[MACE-MPA-0 (machine-learned potential)] hexagonal InGaBiI (P6₃mc, No. 186): atomic volume = 38.5 Å³ per atom
[SevenNet-0 (machine-learned potential)] triclinic Sr₅P₃O₁₂ (P1̄, No. 2): atomic volume = 13.0 Å³ per atom